First-principles data

Crystal & Space group & Case & Method & Cubic forces at classical thermal displacements percent of harmonic & Four phonon percent of heat carrying phonons scattering & Tunnelling percent of conductivity \\
\hline
C$_{2}$K$_{2}$Pt & P-3m1 & T = 300 K & r2SCAN & 17 & 22 & 2 \\
Bi$_{2}$IO$_{4}$Tb & P4/mmm & T = 300 K & r2SCAN & 16 & 13 & 3 \\
calcite-type BFeO$_{3}$ & - & T = 600 K & r²SCAN+U & 18 & 8 & 7 \\
Ba$_{4}$Cu$_{3}$O$_{9}$Sc & Pm-3n & T = 300 K & r2SCAN & 17 & 4 & 11 \\
Ru$_{3}$Ta & P-6m2 & T = 300 K & r2SCAN & 15 & 6 & 1 \\
CaSn2F6 & C2/c & at 300 K & r2SCAN & 22 & 11 & 35 \\
BiF$_{7}$Si & P2$_{1}$ & T = 300 K & r2SCAN & 15 & 25 & 28 \\
CuGaI4 & I-4 & at 300 K & r²SCAN+rVV10 & 22 & 19 & 6 \\
ClLaTe & P4/nmm & T = 300 K & r²SCAN+rVV10 & 16 & 8 & 3 \\
ordered Ga$_{0.2}$Al$_{0.8}$P & Imm2 & T = 300 K & r2SCAN & 16 & 6 & 1 \\
F$_{3}$OSb & P-1 & T = 300 K & r²SCAN+rVV10 & 15 & 27 & 17 \\
BeO$_{3}$Zn$_{2}$ & Imm2 & T = 300 K & r2SCAN & 18 & 6 & 1 \\